Crystal  System  Theory  Remark  log10 of the ratio of reaction rate to collision rate at 100 °C in the high-pressure limit  log10 of the ratio of reaction rate to collision rate at 200 °C in the high-pressure limit  log10 of the ratio of reaction rate to collision rate at 300 °C in the high-pressure limit  log10 of the ratio of reaction rate to collision rate at 400 °C in the high-pressure limit
gas-phase abstraction Al(CH3CH(CH3)O)(CH3)2 + F → Al(CH3CH(CH3)O)(CH2)(CH3) + HF  -  transition-state theory with Eckart tunneling on ωB97M-V//ωB97X-D3(BJ)  in ωB97M-V at 300 °C it's limited by collisions, so only an upper bound; overstated, as the saddle lies below the reactants; the pair may be trapped as a complex  0.0  0.0  0.0  0.0
gas-phase oxidative addition of SiH₂Cl₂ to Rh(Me-amd)(CO)₂, giving Rh(Me-amd)(SiH₂Cl)Cl(CO)₂  Me-amd: N,N'-dimethylacetamidinate  transition-state theory with Eckart tunneling on ωB97M-V//ωB97X-D3(BJ)  this method missed its lab check on rates; a lower saddle may exist; may be far slower at low pressure  -17.4  -15.1  -13.6  -12.5